InGa2N2As (Imm2), (100) surface, 5.2 Å film | r2SCAN+SOC (remark: doubtful) | work function: 4.57 eV
PbSnRu2O6 (R3), neutral Ru vacancy (site 1 of 2), 30-atom cell | DFT-PBEsol | density of states within about 0.4 eV of the Fermi level: 0.563 states/eV per atom | spin polarisation near the Fermi level: -11.42 % | net spin moment of the cell: 3.875 μB | largest spin moment on one atom: 0.861 μB
BaSr2Cu (R3m, #160), point defect Hf_Sr (site 1 of 2), 1 in 14 | DFT-HSE06 | density of states within about 0.4 eV of the Fermi level: 0.928 states/eV per atom
C15 TiCo2 (Fd-3m) | r2SCAN+rVV10 | density of states within about 0.4 eV of the Fermi level: 1.311 states/eV per atom
Ca2Mg5As3N2 (I4/mmm, #139), neutral point defect V_Mg (site 2 of 2), 24-atom cell, from the pure elements | DFT-r2SCAN | formation energy: 4.42 eV
InGa3N4 (Pmm2, #25), neutral point defect V_Ga (site 1 of 2), 32-atom cell, from the pure elements | DFT (LDA) (remark: doubtful: it includes the strain energy of another functional's geometry) | formation energy: 8.16 eV
ZrAlNb2C3 (Cm, #8) | DFT-HSE06 | density of states within about 0.4 eV of the Fermi level: 0.262 states/eV per atom | energy of mixing from Zr2Nb2C3 and Al2Nb2C3 in the C2/m structure: 42.09 meV/atom
TiMnGaC (P-6m2, #187), neutral point defect V_Mn, 32-atom cell, from the pure elements | DFT-HSE06 (remark: doubtful: it includes the strain energy of another functional's geometry) | formation energy: 2.20 eV